Calculated properties

## amorphous In-Ga-Zn oxide (In:Ga:Zn = 2:3:1), O atom (bonded to 2 In and 2 Zn at 1.97 to 2.21 Å), defect-free, quenched sample 6
LAK on r2SCAN geometries results
remark: such values missed their lab check; a learned potential made the glass
¹⁷O C_Q: -2.10 MHz

## amorphous indium gallium oxide with an atomic In:Ga ratio of 1:2, O atom (bonded to 1 In and 2 Ga; to 2 In and 2 Ga without the defect; 3.63 Å from the defect) at an O vacancy holding one H (charge -1; as H on metal; the missing O was bonded to 1 In and 3 Ga; nearest metals Ga at 1.7 Å, Ga at 1.9 Å, Ga at 2.2 Å, In at 2.5 Å and Ga at 3.4 Å)
LAK on r2SCAN geometries results
remark: such values missed their lab check; a learned potential made the glass; it may ionize in a larger cell; metals trap two of the electrons, and in HSE06 such forms are almost never as stable as charge +1
¹⁷O C_Q: 5.06 MHz